Q: What does r2SCAN+rVV10 give for Li$_{17}$Mg$_{5}$Pd$_{7}$Ge$_{7}$Te$_{4}$ [R3m] (substrate: InAs(111))?
A: The in-plane strain for the best simple epitaxial match to (111)-oriented InAs is 1.7 %, the in-plane strain for the best match to the InAs(111) substrate without symmetry breaking is 1.7 %, the ε$_{misfit}$ for the best simple lattice match to InAs(111) without symmetry breaking is 1.7 % and the smallest commensurate supercell area on InAs(111) with strain ≤ 2% is 16 Å².